DFT results

| formula | case | method | remark | O 1s binding energy shift without final-state effects, relative to the O average in the defect-free film [eV] | O 1s binding energy shift without final-state effects, relative to the same atom in the absence of the defect [eV] |
|---|---|---|---|---|---|
| amorphous In-Ga-Zn-O (In:Ga:Zn = 3:2:1) | O atom (bonded to 1 In and 2 Ga; 3.45 Å from the defect) at an O vacancy (charge +2; the missing O was bonded to 3 In and 1 Ga; nearest metals In at 2.3 Å, In at 2.4 Å, Ga at 2.4 Å, In at 2.5 Å and Ga at 3.7 Å) | r²SCAN | not checked against measurements; a learned potential made the glass; without the cell's charged background, about 0.2 eV higher per unit of positive charge; with the core hole its sign may differ | -1.07 | -0.48 |
| amorphous InGaZnO4 | O atom (bonded to 1 In and 1 Ga; to 2 In and 1 Ga without the defect; 1.67 Å from the defect) at interstitial H (charge +1; as a hydroxyl; nearest metals Ga at 2.5 Å, Ga at 2.5 Å, In at 2.8 Å, In at 2.8 Å and Ga at 3.2 Å) | r²SCAN | not checked against measurements; a learned potential made the glass; includes a lasting rearrangement of the glass; without the cell's charged background, about 0.2 eV higher per unit of positive charge; with the core hole its sign may differ | -0.13 | 0.37 |